Computed values

crystal, space group, case, functional, "distance from Cl to its nearest atom (at the core, charge +1) [Å]", "Löwdin charge of Cl (at the core, charge +1) [e]", distance of its best site from the core's centre (charge +1) [Å], excess Voronoi volume of its best site in the clean core (charge +1) [%]
Si, Fd-3m, "interstitial Cl at the 90° Shockley partial, Burgers vector 1/6⟨112⟩, line along ⟨110⟩, glide plane (111), core structure: glide set, with the single-period reconstruction, one defect per 15.4 Å of line", r2SCAN, 2.17, 0.00, 1.2, 1.2